## Ir₃Mn₂Re (P4/mmm, no. 123)
r²SCAN results
density: 17.25 g/cm³
energy above competing phases: 31 meV/atom
cohesive energy: 6.28 eV/atom
states at Fermi level: 0.54 per eV per atom

## BaNb₂O₁₁P₂ (R3̄c, no. 167)
r²SCAN results
density: 4.22 g/cm³
energy above competing phases: -12 meV/atom
cohesive energy: 6.17 eV/atom

## AcGaGe₂Ni (I4mm, no. 107)
r²SCAN results
density: 8.45 g/cm³
energy above competing phases: 6 meV/atom
cohesive energy: 4.38 eV/atom
states at Fermi level: 0.39 per eV per atom

## GdNiAl (P-62m)
r²SCAN results
density: 7.35 g/cm³
cohesive energy: 4.63 eV/atom
states at Fermi level: 0.62 per eV per atom

## AlGdSi (I4₁md, no. 109)
r²SCAN results
density: 5.70 g/cm³
energy above competing phases: -43 meV/atom
cohesive energy: 4.76 eV/atom
states at Fermi level: 0.08 per eV per atom

## calcium fluoroberyllate (I4₁/amd, no. 141)
r²SCAN results
density: 2.89 g/cm³
energy above competing phases: -32 meV/atom
cohesive energy: 5.47 eV/atom

## Te₄Ti₄Zr (I4/m, no. 87)
LDA results
density: 7.06 g/cm³
states at Fermi level: 0.69 per eV per atom

## rubidium hexafluorozirconate (Fm3̄m, no. 225)
r²SCAN results
density: 3.65 g/cm³
cohesive energy: 5.01 eV/atom

## BaNiSn3 (I4mm)
r²SCAN results
density: 7.16 g/cm³
energy above competing phases: 10 meV/atom
cohesive energy: 3.79 eV/atom
states at Fermi level: 0.38 per eV per atom

## Ti3Nb7Ge6 (P-62m)
r²SCAN results
density: 7.58 g/cm³
energy above competing phases: 61 meV/atom
cohesive energy: 5.70 eV/atom
states at Fermi level: 0.59 per eV per atom

## O₄RaU (P1̄, no. 2)
r2SCAN+rVV10 results
density: 7.42 g/cm³
energy above competing phases: 151 meV/atom
cohesive energy: 6.46 eV/atom

## MgPtSi (Pnma)
r²SCAN results
density: 8.58 g/cm³
cohesive energy: 4.79 eV/atom
states at Fermi level: 0.28 per eV per atom